BeNbTiZr3B9 (P3m1) by r2SCAN meta-GGA -> line resistivity at 8 nm linewidth and 300 K (square cross-section, r2SCAN) 35.0 uOhm cm
Be4Hf3ScGe4 (P-3m1) by r2SCAN meta-GGA -> line resistivity at 8 nm linewidth and 300 K (square cross-section, r2SCAN) 37.4 uOhm cm